1. Lu2NiIn2Sn4 (space group Cmmm, #65), face: (0 1 0): r²SCAN surface energy of the lowest termination of (010) 0.59 J/m²
2. C49 zirconium disilicide, face: (0 1 0): r²SCAN surface energy of the lowest termination of (010) 1.62 J/m², work function of the lowest termination of (010) 4.40 eV